{"formula": "an isolated pair of neutral Be and Co atoms", "case": "lowest electronic state found, relative to the separate atoms", "xc": "scalar-relativistic r²SCAN", "remark": "not checked against measurements; r2SCAN's free Co atom has a configuration that isn't the lowest in CCSD(T)", "V(r = 0.6 Å) [eV]": 133.7, "V(r = 0.7 Å) [eV]": 74.58, "V(r = 0.8 Å) [eV]": 42.26, "V(r = 0.9 Å) [eV]": 24.75, "V(r = 1 Å) [eV]": 15.15, "V(r = 1.1 Å) [eV]": 8.826}